SnHf3O8 [Immm] was studied in revTPSS (remark: doubtful: it includes the strain energy of another functional's geometry), where its formation energy per atom equals -3.04 eV atom⁻¹.
Within r2SCAN, HfTiOS [P63mc] is found to have a volumetric mass density of 8.671 g/cm3, an average distance from each atom to its closest neighbor of 2.298 Å, an a of 3.127 Å, a c-axis length of 12.41 Å and a mean O-site bond distance (CN = 6) of 2.275 Å.
Within r2SCAN, GeP2 (germanium diphosphide) [Pa-3] (remark: without LO-TO splitting) is found to have a highest optical phonon frequency at Γ of 490 cm⁻¹.
Within r2SCAN, Ba2Au4ZnGaIn2 [C222] (under biaxial strain of +2% in the (001) plane) is found to have an a of 6.560 Å, a b lattice parameter of 12.06 Å, a c-axis length of 6.300 Å, a volumetric mass density of 9.512 g/cm3, an average distance from each atom to its closest neighbor of 2.895 Å and a d_min(Ga–first shell) of 2.743 Å.
BSeF [R3m] was studied in r²SCAN+D3(BJ) (remark: without LO-TO splitting), where its highest optical phonon frequency at Γ equals 1207 cm⁻¹.
GaAl2P2Sb [I-4m2] (at 1 GPa) was studied in PET-MAD-S 1.6 (machine-learned potential), where its average volume per atom equals 22.8 A^3/atom.
Within r²SCAN+rVV10, SnW2Se6 [C2/m] is found to have an average volume per atom of 23.1 A^3/atom.
Ba2LaBiO6 [C2/m] (under uniaxial strain of -3% in the [010] direction) was studied in r2SCAN, where its min. optical phonon freq. at Γ (imag. as negative) equals 35.34 cm⁻¹.